orthorhombic TiSi2 (Cmcm), Si-rich by 0.2 at.% by r2SCAN + transition-state theory with r2SCAN vibrations (remark: this method missed its lab check on diffusion in compounds; leaves out a mechanism that could be faster; a lower path may exist) -> Arrhenius activation energy at 300 °C of the net-transport (not tracer) diffusivity of whole formula units (along b) 4.67 eV, log10 of the net-transport (not tracer) diffusivity of whole formula units in cm²/s at 100 °C (along b) -61.7, log10 of the net-transport (not tracer) diffusivity of whole formula units in cm²/s at 300 °C (along b) -39.7, log10 of the net-transport (not tracer) diffusivity of whole formula units in cm²/s at 400 °C (along b) -33.6, prefactor of the net-transport (not tracer) diffusivity of whole formula units (along b) 20 cm²/s, activation volume of the net-transport (not tracer) diffusivity of whole formula units (along b) 1.41 atomic volumes